Sn substituted at the Ta position in non-crystalline Ta50N32O18, averaged over sites
functional: r2SCAN meta-GGA
remark: not checked against measurements; a learned potential made the glass; some hops differ from the host atom's; sites were chosen for an easy hop of the host's atom
energy gained on bringing a Ta vacancy from far away to a neighbouring site: 0.50 eV

Pd substituted at the Ta position in non-crystalline Ta36Si14N50, averaged over sites
functional: RPBE on r2SCAN geometries
remark: not checked against measurements; a learned potential made the glass; the glass settled further at some sites; some hops differ from the host atom's; only 1 site gave a value; sites were chosen for an easy hop of the host's atom
energy gained on bringing a Ta vacancy from far away to a neighbouring site: -0.75 eV
activation energy of the vacancy hop relative to that of Ta itself (difference in barriers minus vacancy binding): -0.01 eV

Cu substituted at the Ta position in non-crystalline Ta50N32O18, averaged over sites
functional: r2SCAN meta-GGA
remark: not checked against measurements; a learned potential made the glass; sites were chosen for an easy hop of the host's atom
energy gained on bringing a Ta vacancy from far away to a neighbouring site: -0.36 eV

Ag substituted at the Ta position in non-crystalline Ru37Ta37N26, averaged over sites
functional: RPBE on r2SCAN geometries
remark: not checked against measurements; a learned potential made the glass; some hops differ from the host atom's; only 2 sites gave a value; sites were chosen for an easy hop of the host's atom
energy gained on bringing a Ta vacancy from far away to a neighbouring site: -0.29 eV
activation energy of the vacancy hop relative to that of Ta itself (difference in barriers minus vacancy binding): -0.96 eV

K substituted at the Ta position in non-crystalline Ta2N, averaged over sites
functional: r2SCAN meta-GGA
remark: not checked against measurements; a learned potential made the glass; some hops differ from the host atom's; only 1 site gave a value; sites were chosen for an easy hop of the host's atom
energy gained on bringing a Ta vacancy from far away to a neighbouring site: 2.73 eV

Ga substituted at the Ta position in non-crystalline Ta2N, averaged over sites
functional: r2SCAN meta-GGA
remark: not checked against measurements; a learned potential made the glass; only 1 site gave a value; sites were chosen for an easy hop of the host's atom
energy gained on bringing a Ta vacancy from far away to a neighbouring site: 0.31 eV
jump barrier into an adjacent tantalum vacancy: 0.50 eV
activation energy of the vacancy hop relative to that of Ta itself (difference in barriers minus vacancy binding): -0.53 eV

Be substituted at the Ta position in non-crystalline Ta2N, averaged over sites
functional: RPBE on r2SCAN geometries
remark: not checked against measurements; a learned potential made the glass; only 2 sites gave a value; sites were chosen for an easy hop of the host's atom
energy gained on bringing a Ta vacancy from far away to a neighbouring site: 0.37 eV
activation energy of the vacancy hop relative to that of Ta itself (difference in barriers minus vacancy binding): -0.53 eV